Computed values

Task: estimate the PBEsol ΔSCF on r²SCAN+rVV10 geometries result for a Mo atom (in ClMo; bonded to Cl, and to 4 Mo of the surface) of reacted MoCl5 (split into ClMo (on Mo) and 4 × Cl (on Mo)) on bare Mo(110) surface (coverage 0.89 per nm²) (remark: its lab check passed, but had no case like this; other products may be lower; less sure for a transition metal in a compound).
Answer: BE(Mo 3d5/2) relative to the Fermi edge with single-line experimental calibration 227.35 eV and Mo 3d5/2 relative binding energy (substrate line set to zero) -0.55 eV